Calculated properties

A loss peak (mostly the O-H stretch of OH bonded to Hf; the lower in wavenumber of 2 such) in the infrared difference spectrum (after less before, reacting groups only, field normal to the surface, 20 cm-1 line width) of the step Hf-O-H* + SiH(NMe2)3 → Hf-O-SiH(NMe2)2* + HNMe2 (earlier: HfCl4 binds at O-H and loses Cl as HCl, then H2O replaces the grafted group's Cl with OH, releasing HCl (three times)) on hydroxylated α-cristobalite SiO2(101) (single silanols, 4.9 OH/nm²) (cell area 1.6 nm²) was studied in r2SCAN+rVV10 (remark: not checked against measurements; the product may have lower forms), where its IR band strength lost per cell, taken as that of one line with the same peak amplitude equals 15 km/mol.

Within r2SCAN+rVV10, a loss peak (mostly the O-H stretch of hydrogen-bonded OH bonded to two Al) in the infrared difference spectrum (after less before, reacting groups only, field normal to the surface, 20 cm-1 line width) of the step O-SiMe3* + TiCl4 → O-TiCl3* + SiMe3Cl (earlier: SiMe3(NMe2) binds at O-H and loses NMe2 as HNMe2) on OH-terminated α-Al2O3(0001) with 15.3 bridging OH nm⁻² (cell area 1.4 nm²) (remark: not checked against measurements; the product may have lower forms) is found to have an IR band strength lost per cell, taken as that of one line with the same peak amplitude of 150 km/mol.